First-principles data

CaSi4O4 [I41/amd] by DFT-r2SCAN → m_e* 1.07 m_e
Pb3GeS2Se2 [Cmmm] by DFT-PBEsol → 589 nm reflectivity 57.85 %, 589 nm refractive index 5.840, extinction coefficient at 589 nm 2.938, 193 nm refractive index 0.889, extinction coefficient at 193 nm 1.516